DFT results

## cubic Co3InN (space group Pm-3m), +2% uniaxial deformation along [111]
RPBE results
net spin moment: 0.6 μB per atom

## PbVO2S (space group P4/mmm)
PBE results
net spin moment: 0.2 μB per atom

## monoclinic VSnSe4 (space group P2/m), -3% uniaxial deformation along [010]
PBE+rVV10L results
net spin moment: 0.0 μB per atom

## orthorhombic RuCo2Cu (space group Imm2), -4.5% uniaxial deformation along [010]
SCAN results
net spin moment: 1.0 μB per atom

## cubic Fe5ZnO8 (space group F-43m)
PBE results
net spin moment: 1.0 μB per atom
lab value: Zn0.5Fe2.5O4 (alloy, spinel, Fd-3m): saturation moment per atom 0.829 μB

## orthorhombic EuFe6Ge4Si2 (space group Cmcm)
PBE+U results
net spin moment: 0.2 μB per atom

## cubic IrCoCuAl (space group F-43m)
r2SCAN results
net spin moment: 0.4 μB per atom

## tetragonal VFeN2 (space group P-4m2)
PBEsol results
net spin moment: 0.2 μB per atom

## spinel Ni2GeO4, +1.6% equibiaxial strain in (001)
PBE results
net spin moment: 0.6 μB per atom

## Li3Ni3TeO8 (space group R-3m), -2.4% biaxial strain in the (0001) plane
r2SCAN results
net spin moment: 0.3 μB per atom

## orthorhombic Fe2Co2PtNi3 (space group Pmm2), [100] axis strained by -2.4%, remaining dimensions unchanged
PBE results
net spin moment: 1.4 μB per atom

## monoclinic Ti2CrN3 (space group C2/m)
r2SCAN results
net spin moment: 0.2 μB per atom

## hexagonal CsCrCl3 (space group P63/mmc)
HSE06 results
net spin moment: 0.8 μB per atom

## orthorhombic Ba2FeVO6 (space group Pmm2), -1.6% uniaxial deformation along [100]
LDA results
net spin moment: 0.4 μB per atom

## monoclinic MnFeP2S6 (space group C2), [010] axis strained by +2.25%, remaining dimensions unchanged
rev-vdW-DF2 results
net spin moment: 0.8 μB per atom

## VNbO4 (space group Cmmm), +0.5% biaxial strain in the (001) plane
PBEsol results
net spin moment: 0.3 μB per atom

## orthorhombic TiNbAl4 (space group F222)
PBE results
net spin moment: 0.1 μB per atom

## h-YFeO3 (space group P63/mmc), +4.5% biaxial strain parallel to (0001), zero out-of-plane strain
r2SCAN results
remark: not the ground state
net spin moment: 1.0 μB per atom

## rhombohedral AgCrSeTe (space group R3m)
PBEsol results
net spin moment: 0.8 μB per atom

## tetragonal V2AsPO8 (space group I-4)
PBEsol+U results
net spin moment: 0.3 μB per atom

## monoclinic Ag2MnV3O10 (space group Pm)
r2SCAN results
net spin moment: 0.2 μB per atom

## hexagonal Ti3Co3SiGe2 (space group P-6)
r²SCAN+rVV10 results
net spin moment: 0.2 μB per atom

## monoclinic NaMnO2 (space group P2/c), -2.4% biaxial strain parallel to (010), zero out-of-plane strain
PBEsol results
net spin moment: 0.0 μB per atom

## monoclinic CaCr2SnO6 (space group C2)
r2SCAN results
net spin moment: 0.6 μB per atom

## tetragonal Mo4FeCoB4 (space group P4/m), -2% equibiaxial strain in (110)
PW91 results
net spin moment: 0.2 μB per atom

## monoclinic Cr3Se4
LAK results
net spin moment: 1.4 μB per atom

## MnZn (space group Pm-3m)
WC results
net spin moment: 1.4 μB per atom

## Co3Cu3Sn2 (space group R-3m)
r2SCAN results
net spin moment: 0.5 μB per atom

## cubic Co4N (space group Pm-3m), at the lattice parameters of Mn4N
PBEsol results
net spin moment: 1.2 μB per atom

## orthorhombic WFe2B3 (space group Amm2)
LDA results
net spin moment: 0.4 μB per atom

## orthorhombic MnFePtNi (space group Pmmm)
PBEsol results
net spin moment: 1.8 μB per atom

## FeNi3Ge2O8 (space group P21/c)
r2SCAN results
net spin moment: 0.0 μB per atom